| Crystal | Symmetry | Method | Result |
|---|---|---|---|
| Ca$_{3}$Ag$_{2}$AuPSb$_{2}$ | Pm, #6 | PET-OMat-S (machine-learned potential) | volume per atom 23 Å³ per atom |
| Sc$_{2}$InN$_{3}$ | P-3m1, #164 | HSE06 | calculated energy band gap 2.2 eV |